Calculated properties

[r²SCAN+rVV10] F-terminated Si₀.₅Ge₀.₅(100)-(2×1) surface with one F per dimer atom, etch step F2(g) → F (on a further Si) + F (on its neighbour Ge and a further Si), with the surface's Ge-Si parted (the first reaction of F2 near the Ge-Ge back bond of (*Ge)GeF3; once the site has reacted with 2 F2), 1.22 nm² cell (remark: one random arrangement of the alloy; the saddle may be that of another motion): F–F distance at the saddle point, bond broken by the reaction = 1.40 angstrom, ν_imag of the transition state (lower bound) = 88 cm-1
[r²SCAN+rVV10] Si(100)-(2×1):F with one F per dimer atom, etch step F2(g) → F (on a further Si and a further Si) + F (on a further Si), with the surface's Si-Si parted (the first reaction of F2 near the Si-O back bond of (*O)2(*SiF)SiF; O inserted in two of its back bonds), 1.18 nm² cell (remark: the saddle may be that of another motion): scissile F–F bond length in the transition-state geometry = 1.41 angstrom
[r²SCAN+rVV10] α-cristobalite SiO2(101) with 4.9 F per nm², etch step F2(g) → 2 F (near the surface, with no covalent bond to it), with none of the surface's bonds parted, where F isn't free, but shares its unpaired electron with O, 2.0 Å away (the first reaction of F2 near the Si-O back bond of (*O)SiF3; once the site has reacted with 2 HF), 1.63 nm² cell (remark: its electronic state is in doubt): F–F distance at the saddle point, bond broken by the reaction = 1.97 angstrom, ν_imag of the transition state (lower bound) = 55 cm-1